| Compound | Space group | Method | E_form [eV/atom] |
|---|---|---|---|
| La3Cu9Zn2 | Immm, no. 71 | r2SCAN meta-GGA | -0.2 |
| Ba3GaSb3 | Pnma, no. 62 | r2SCAN+rVV10 | -1.1 |
| SrLaReN4 | P2_1/m, no. 11 | r2SCAN meta-GGA | -1.1 |
| MgHgS2 | Cm, no. 8 | r2SCAN meta-GGA | -0.9 |
| ZrNiCu | Cmcm, no. 63 | r2SCAN meta-GGA | -0.3 |
| ThS3 | Cmcm, no. 63 | r2SCAN+rVV10 | -1.7 |
| Rb3Na3ZnF8 | R-3m, no. 166 | r2SCAN meta-GGA | -2.8 |
| Na3Mg2H7 | I4/mmm, no. 139 | r2SCAN meta-GGA | -0.3 |
| YSc2Zn3 | P4/mmm | r2SCAN meta-GGA | -0.4 |
| EuCuAs | P63/mmc | r2SCAN meta-GGA | -1.0 |
| Sr3Pd2Pt2Ga4 | P-3m1, no. 164 | r2SCAN meta-GGA | -0.7 |
| Ti3RuCu2 | P4/mmm | r2SCAN meta-GGA | -0.3 |
| K2LiNpSe4 | P2/m | r2SCAN+rVV10 | -1.4 |
| Ta2Rh3 | Fdd2, no. 43 | r2SCAN meta-GGA | -0.5 |
| CdAu2F8 | P4/mcc, no. 124 | r2SCAN meta-GGA | -1.6 |
| MgFeGe2O6 | P2_1/c, no. 14 | r2SCAN+U | -2.1 |
| Zr5CSb3 | P6_3/mcm, no. 193 | r2SCAN meta-GGA | -0.9 |
| Ca3LaCr2Ti2O12 | P1, no. 1 | r2SCAN+U | -3.2 |
| Pd4AgSn | C2/m | r2SCAN meta-GGA | -0.3 |
| LiGa(SO4)2 | C2/m | r2SCAN meta-GGA | -1.7 |
| KMnBr2Cl | P4/mmm, no. 123 | r2SCAN+U+rVV10 | -1.6 |
| Ag2AlTe3 | Cc, no. 9 | r2SCAN+rVV10 | -0.2 |
| Zn2(HPO3)2·5H2O | P-1 | r2SCAN meta-GGA | -1.4 |
| C5H12CdCl3N | Cc, no. 9 | r2SCAN+rVV10 | -0.5 |